Calculated properties

amorphous InGaZnO4 of low density (5.53 g/cm³), O atom (bonded to 1 In and 2 Zn; 3.50 Å from the defect) at interstitial H (charge -1; as H on metal; nearest metals Zn at 1.6 Å, Zn at 1.7 Å, Zn at 2.5 Å, Zn at 2.9 Å and Zn at 3.1 Å) by LAK on r2SCAN geometries (remark: such values missed their lab check; a learned potential made the glass; usually not the lowest form at this charge; includes a lasting rearrangement of the glass) → quadrupole coupling C_Q of ¹⁷O 4.45 MHz
β-Si3N4(0001) with 6.0 NH2 and 6.0 NH per nm², reaction N-H* + AlMe2Cl → N-AlMeCl* + CH4 (first ligand exchange), 1.50 nm² cell by transition-state theory on HSE06-D3(BJ)//r2SCAN+rVV10 (remark: r2SCAN+rVV10 missed its lab check on barriers) → log10 of the rate of crossing the barrier in s⁻¹ (from the gas at 1 Torr, per free site, 400 °C) 2.9, log10 of the rate constant of crossing the barrier in s⁻¹ (from the adsorbed state, 100 °C) -5.1, log10 of the rate constant of crossing the barrier in s⁻¹ (from the adsorbed state, 200 °C) -1.3, log10 of the rate constant of crossing the barrier in s⁻¹ (from the adsorbed state, 300 °C) 1.2, log10 of the rate constant of crossing the barrier in s⁻¹ (from the adsorbed state, 400 °C) 3.0
Cu (Fm3̄m, #225), hydrostatic tensile loading by DFT (r2SCAN) (remark: not checked against measurements) → ideal hydrostatic tensile strength (first peak of the true stress) 23.3 GPa, engineering mean linear strain at the peak stress 14 %, ratio of the ideal strength to the triaxial modulus 3B 0.048
the reaction CH3CC* → CH3C* + C* on Ru(0001) by RPBE//rev-vdW-DF2 (remark: not checked against measurements) → reaction energy (each species adsorbed separately) -0.28 eV
α-cristobalite SiO₂(101) with single silanols (one OH per surface Si) at 4.9 per nm², reaction O-SiMe3* + GaMe3 → O-GaMe2* + SiMe4 (inhibitor's displacement; following O-H* + SiMe3(NMe2) → O-SiMe3* + HNMe2; the grafted Si is bonded to one O of the surface), 1.63 nm² surface cell by r2SCAN+rVV10 (remark: not checked against measurements) → adsorption energy before reaction (negative if bound) -0.86 eV, reaction energy (from the separated reactants to the separated products) -0.01 eV, reaction energy (from the separated reactants to the separated products, at the best site found) -0.21 eV, reaction energy (from the separated reactants to the adsorbed products, before desorption) -0.45 eV, desorption energy of the gaseous product 0.44 eV
ZnO, Zn-site Al, in the q = +1 charge state by DFT (PBEsol) → distance from Al to O (the 4 nearest O) 1.80 Å, stretching force constant between Al and O (the 4 nearest O) 10.9 eV/Å²
F_O in amorphous In-Ga-Zn-O (In:Ga:Zn = 1:3:6), n-type limit (E_F at the CBM), chemical potentials set by ½F₂ and ½O₂, original first shell of the O site: Ga at 1.84 Å, Zn at 1.99, 2.01 and 2.07 Å by DFT (r2SCAN) (remark: a learned potential made the glass; not checked against measurements; one site in one model) → formation energy (charge +1) -0.84 eV
AlF₃ adsorbed on the Al-terminated RuAl(100) surface by optB88-vdW//rev-vdW-DF2 (remark: the same calculation in rev-vdW-DF2 missed its lab check) → adsorption energy (negative if bound) -2.79 eV, formation energy (against Al(s), HF(g) and H2(g)) -6.85 eV
vapor-phase conversion of WCl₅ and SiH₂Cl₂ into WHCl₄ and SiHCl₃ by exchange of ligands by transition-state theory with Eckart tunneling on r2SCAN-D4//ωB97X-D3(BJ) (remark: not checked against measurements; strong spin-orbit coupling is left out) → log10 of the rate constant in cm³ molecule⁻¹ s⁻¹ (100 °C, high-pressure limit) -23.2, log10 of the rate constant in cm³ molecule⁻¹ s⁻¹ (200 °C, high-pressure limit) -21.5, log10 of the rate constant in cm³ molecule⁻¹ s⁻¹ (300 °C, high-pressure limit) -20.3, log10 of the rate constant in cm³ molecule⁻¹ s⁻¹ (400 °C, high-pressure limit) -19.5
Sr₂TiO₄ in the Ruddlesden-Popper structure with lanthanum and sodium dopants on strontium sites (2 La and 2 Na in 4 formula units), lowest arrangement found, stress-free, space group Cmm2, the ideal Ruddlesden-Popper cell's axes a ≤ b by DFT (LDA) (remark: the same calculation in PBEsol on the r2SCAN+rVV10 structure missed its lab check) → optical permittivity along a 5.10, optical permittivity along b 5.10, optical permittivity along c 4.66
w-AlN:Yb with Yb at 16.7% of cation sites, zero pressure, one Al₄₀Yb₈N₄₈ SQS by hybrid DFT (HSE06) → longitudinal sound speed along c at open circuit 8.20 km/s
AlAs (F4̄3m, #216), Si substituting for As at the (110) antiphase boundary, after shear displacement parallel to the boundary plane, starting from the ideal structure, defect charge q = -1 by DFT (r2SCAN) → distance from Si to its nearest atom (on the site nearest the fault plane) 2.403 Å, distance from Si to its nearest atom (far from the fault) 2.4 Å
Mg/Hf co-substituted wurtzite GaN with cation-site fractions of 8.33% Mg and 8.33% Hf, (0001) film, in-plane biaxial strain +2%, a single quasi-random Ga₄₀Mg₄Hf₄N₄₈ configuration by HSE06 on r2SCAN+rVV10 geometries (remark: this method missed its lab check) → calculated band gap (counting any defect levels) 2.89 eV
Zn₀.₆₇Mg₀.₃₃O in the flat-layer P6_3/mmc-type hexagonal structure (planarity imposed), 8.33% of cation sites occupied by Sr, zero pressure, one Zn₂₈Mg₁₆Sr₄O₄₈ SQS by DFT (r2SCAN) (remark: not checked against measurements) → energy relative to the wurtzite phase 74.8 meV per formula unit
a 4-atom Mo cluster on monolayer 1T-PtSe2 by r2SCAN+rVV10 (remark: this method missed its lab check; reactions weren't searched for, so a lower one may exist) → energy of a form that breaks surface bonds, relative to the lowest intact form -7.06 eV
reaction Rh(acac)(CO)2* → Rh(CH3C(O)CHC(CH2)O)(CO)2* + H* on Rh(211), acac: acetylacetonate by harmonic transition-state theory on r2SCAN+rVV10//rev-vdW-DF2 (remark: the same calculation in rev-vdW-DF2 missed its lab check on barriers; the slab's lower magnetic state isn't used) → log10 of the forward rate constant in s⁻¹ (200 °C) 8.7, log10 of the forward rate constant in s⁻¹ (300 °C) 9.3, log10 of the forward rate constant in s⁻¹ (400 °C) 9.8, log10 of the backward rate constant in s⁻¹ (300 °C, per site at unit coverages) 5.4, log10 of the reaction probability per collision from the gas (300 °C) 0.0
SrZrO₃ crystallizing in the ilmenite structure type, R3̄ structure at its equilibrium lattice parameters by r2SCAN+rVV10 (remark: not checked against measurements; the ilmenite-type cell's phonons weren't tested) → mean bond length of Sr 2.510 Å, effective coordination number of Sr 5.8, mean bond length of Zr 2.108 Å, effective coordination number of Zr 5.8
dissociation of adsorbed MoO(NH₃)Cl into adsorbed MoO(NH₃) and Cl on Mo/N-terminated β-Mo₂N(001) by rev-vdW-DF2 (remark: this method puts whole depositions too far uphill) → reaction energy (each species adsorbed separately) 0.55 eV
amorphous phase of In-Ga-Zn-O with 3:1:1 cation stoichiometry, In atom (neighbours O at 2.06, 2.08, 2.16, 2.18 and 2.25 Å; nearest metal In at 3.09 Å; 2.36 Å from the defect) at an O vacancy (charge +1; the missing O was bonded to 2 In, 1 Ga and 1 Zn; nearest metals Ga at 1.9 Å, In at 2.4 Å, In at 2.5 Å, Zn at 2.5 Å and In at 3.6 Å) by HSE06 on r2SCAN geometries (remark: a learned potential made the glass; it may ionize in a larger cell; this form is never the stable one in HSE06) → net s spin on the atom (in its PAW sphere) 0.012 electrons, net p spin on the atom (in its PAW sphere) 0.007 electrons, net d spin on the atom (in its PAW sphere) 0.004 electrons
Pt (Fm3̄m, #225), substitutional Zn on the Pt site at the 1/2⟨110⟩ 60° dislocation, Burgers vector b = 1/2⟨110⟩, ξ = ⟨110⟩, glide on (111), linear defect density of 1 per 8.3 Å by DFT (PBEsol) → distance from Zn to its nearest atom (at the core) 2.65 Å, Löwdin charge of Zn (at the core) 1.01 e, distance of its best site from the core's centre 4.3 Å, excess Voronoi volume of its best site in the clean core -1.1 %
gaseous TeMe(SH) by PBE0-D3(BJ) → dipole moment 1.69 D, HOMO energy -6.25 eV, calculated HOMO-LUMO gap 4.76 eV, zero-point energy 120.8 kJ/mol, standard entropy at 298 K 328 J/(mol K), harmonic wavenumber of the strongest infrared band 296 cm-1
free-standing HfO₂ slab (parent phase: monoclinic P21/c, orientation: (001), cation layers: 6), each surface carrying 2 added NH₃ per 26 Å² by HSE06 on r2SCAN+rVV10 geometries (remark: not checked against measurements; sensitive to the arrangement of H; the k-mesh can miss a band edge) → ionisation energy (mean of both faces) 4.98 eV
diffusion of the Sc self-interstitial along the coincidence interface of Al3Sc(111) with Ti-terminated TiN(111), commensurate 1:4 interface supercell, rotated 0°, TiN strained -3.4%/-3.4% by RPBE (remark: the same calculation in r2SCAN missed its lab check; an idealized interface; the defect's lowest form includes an antisite, and might come apart) → segregation energy from the same defect in bulk Al3Sc (negative if bound) -0.48 eV
the aqueous oxidation of the Ge-Ge bond of Ge(GeH3)2F-GeH3 (a cluster model of germanium) by H2O2, 3 further explicit waters, etchant at 1 mol/L, multistep oxidation by PBE0-D3(BJ)/SMD//B3LYP-D4 (remark: this method missed its lab check; ωB97M-V's barriers for Ge and SiGe are far above those from measured etch rates) → Gibbs energy barrier at 25 °C (largest rise from the reactants or any minimum reached first) 123.4 kJ/mol, log10 of the Eyring rate per bond in s⁻¹ (25 °C, 1 mol/L of etchant) -8.8